Calculated properties

gaseous Ir(allyl)(CO)⁻, anion of: (allyl)(carbonyl)iridium by ωB97M-V//ωB97X-D3(BJ) → ground-state spin multiplicity 2
gaseous MoMe3, name: trimethylmolybdenum by ωB97M-V//ωB97X-D3(BJ) → ground-state spin multiplicity 4
gaseous IrF2Cl2⁻, anion of: dichlorodifluoroiridium by ωB97M-V//ωB97X-D3(BJ) → ground-state spin multiplicity 3
gaseous Ru(C4H6)(CO), name: (butadiene)(carbonyl)ruthenium by ωB97M-V//ωB97X-D3(BJ) → ground-state spin multiplicity 1
gaseous MoOCl3⁺, cation of: trichlorooxomolybdenum by ωB97M-V//ωB97X-D3(BJ) → ground-state spin multiplicity 1
gaseous Mo(iPrCp)⁺, rearranged, cation of: (isopropylcyclopentadienyl)molybdenum by ωB97M-V//ωB97X-D3(BJ) → ground-state spin multiplicity 3
gaseous RhF2Cl⁺, cation of: chlorodifluororhodium by ωB97M-V//ωB97X-D3(BJ) → ground-state spin multiplicity 4
gaseous TiCp(OH)2⁺, cation of: (cyclopentadienyl)dihydroxotitanium by ωB97M-V//ωB97X-D3(BJ) → ground-state spin multiplicity 1
gaseous ReF3⁺, cation of: rhenium trifluoride by ωB97M-V//ωB97X-D3(BJ) → ground-state spin multiplicity 4
gaseous HfBr(NMe2)2⁺, cation of: bromobis(dimethylamido)hafnium by ωB97M-V//ωB97X-D3(BJ) → ground-state spin multiplicity 1
gaseous Ru(acac)3⁻, anion of: tris(acetylacetonato)ruthenium by ωB97M-V//ωB97X-D3(BJ) → ground-state spin multiplicity 1
gaseous IrF, name: iridium monofluoride by ωB97M-V//ωB97X-D3(BJ) → ground-state spin multiplicity 3
gaseous IrMe(CO)2, name: dicarbonyl(methyl)iridium by ωB97M-V//ωB97X-D3(BJ) → ground-state spin multiplicity 1
gaseous NiHF⁺, rearranged, cation of: fluorohydridonickel by ωB97M-V//ωB97X-D3(BJ) → ground-state spin multiplicity 2
gaseous CuMe by ωB97M-V//PBE0-D3(BJ) → ground-state spin multiplicity 1
gaseous Si(NEt2)(OMe)2⁺, cation of: (diethylamido)dimethoxosilicon by ωB97M-V//ωB97X-D3(BJ) → ground-state spin multiplicity 1
gaseous Rh(MeCp)(chd), chd: 1,3-cyclohexadiene by ωB97M-V//PBE0-D3(BJ) → ground-state spin multiplicity 1
gaseous HfF2(NH2)⁺, cation of: amidodifluorohafnium by ωB97M-V//ωB97X-D3(BJ) → ground-state spin multiplicity 1
gaseous AuMe3(PEt3) by ωB97M-V//PBE0-D3(BJ) → ground-state spin multiplicity 1
gaseous Si(CH3)2(N(CH3)2)(N(CH2)(CH3)) by ωB97M-V//ωB97X-D3(BJ) → ground-state spin multiplicity 2
gaseous RhO3⁻, anion of: rhodium trioxide by ωB97M-V//ωB97X-D3(BJ) → ground-state spin multiplicity 3
gaseous BCl by ωB97M-V//PBE0-D3(BJ) → ground-state spin multiplicity 1
gaseous TiF2(NH2)⁻, anion of: amidodifluorotitanium by ωB97M-V//ωB97X-D3(BJ) (remark: a ground state's spin is unsure; spin-contaminated) → ground-state spin multiplicity 1
gaseous Ta(NtBu)(NH2), name: amido(tert-butylimido)tantalum by ωB97M-V//ωB97X-D3(BJ) → ground-state spin multiplicity 1